Calculations on a neutral xenon interstitial defect in ordered W0.25Mo0.75Se1.5Te0.5 (space group P-6m2) (relative to the pure elements, supercell of 36 atoms) with OFR2 (remark: doubtful: it includes the strain energy of another functional's geometry) yield a formation energy of 2.63 eV.
With r2SCAN+D3(BJ), we obtain for a neutral Ga vacancy (site 4 of 6) in InGa6Sb7 (space group Cm) (42-atom cell, from the pure elements) (remark: doubtful) a formation energy of 2.40 eV.
Calculations on a neutral arsenic vacancy defect (site 4 of 5) in GaAl5As5Sb (space group Pm) (relative to the pure elements, supercell of 48 atoms) with LDA (remark: doubtful: it includes the strain energy of another functional's geometry) yield a formation energy of 4.20 eV.
Calculations on a neutral oxygen vacancy defect (site 1 of 4) in LaNbO4 (lanthanum niobium oxide) (space group P21) (relative to the pure elements, supercell of 24 atoms) with SCAN (remark: doubtful: it includes the strain energy of another functional's geometry) yield a formation energy of 6.01 eV.
Calculations on a neutral boron vacancy defect (site 1 of 2) in ordered In0.5Al0.5BN2 (space group Pm) (relative to the pure elements, supercell of 32 atoms) with HSE06 (remark: doubtful: it includes the strain energy of another functional's geometry) yield a formation energy of 7.03 eV.
Calculations on a neutral scandium antisite on the iridium site (4-fold site) in Sc2Ir5B2Si (space group P4/mbm) (relative to the pure elements, supercell of 40 atoms) with optB88-vdW (remark: doubtful: it includes the strain energy of another functional's geometry) yield a formation energy of 1.46 eV.
Calculations on a neutral silicon vacancy defect in Sc4SiTe3 (space group P2/c) (relative to the pure elements, supercell of 32 atoms) with MS-B86bl (remark: doubtful: it includes the strain energy of another functional's geometry) yield a formation energy of 2.99 eV.
With GGA-PBEsol, we obtain for a neutral oxygen vacancy defect in a sheet of SrO4Cl2 (relative to the pure elements, supercell of 28 atoms) a formation energy of 0.46 eV.
With PET-OMat-S (machine-learned potential), we obtain for a neutral Y vacancy in LaYGaAl (space group F-43m) (32-atom cell, from the pure elements) a formation energy of 2.05 eV.
With GGA-PBEsol, we obtain for a neutral Al vacancy (site 1 of 5) in Al5NAs4 (space group Cm) (30-atom cell, from the pure elements) (remark: doubtful) a formation energy of 3.48 eV.
With TM, we obtain for a neutral cadmium vacancy defect (site 1 of 6) in Cd6HgTe7 (cadmium mercury telluride) (space group P1) (relative to the pure elements, supercell of 28 atoms) (remark: doubtful: it includes the strain energy of another functional's geometry) a formation energy of 2.33 eV.
Calculations on a neutral vanadium vacancy defect in Nb4VSi3 (niobium vanadium silicide) (space group C2/c) (relative to the pure elements, supercell of 32 atoms) with GGA-PBEsol yield a formation energy of 3.09 eV.